crystal & symmetry & functional & result \\
\hline
Sc5Al & Cmmm, #65 & r2SCAN & largest atomic magnetic moment 0.42 μ_B; spontaneous magnetization 0.00 T; abs(P(EF)) 0.00 %; energy by which FM order is favored over the best competing order -7 meV per magnetic atom \\
5H-BaVO3 & - & r2SCAN & largest atomic magnetic moment 1.12 μ_B; spontaneous magnetization 0.00 T; energy by which FM order is favored over the best competing order -5 meV per magnetic atom \\